Simulation summary

unsaturated Si bond on an Si atom bonded to one Ge, one O and one Si near the interface of HfO$_{2}$/SiO$_{2}$ on Si$_{0.75}$Ge$_{0.25}$(001) with the in-plane lattice constant of Si, 0.6 Å into the Si0.75Ge0.25 from interface 1, the upper (001) face of Si0.75Ge0.25 against SiO2, total charge 0, reaction: Si-H + NH3 → Si-NH2 + H2 / HSE06 + transition-state theory with a kT/h prefactor (remark: one path at one site in one model; an end point may not be fully relaxed; more than one step, with one saddle converged; the path dips below its end; the products have a lower arrangement; not checked against measurements) / decadic logarithm of the ZPVE-corrected rate constant of the reverse reaction in s⁻¹ at 125 °C: -0.6 / decadic logarithm of the ZPVE-corrected rate constant of the reverse reaction in s⁻¹ at 400 °C: 5.2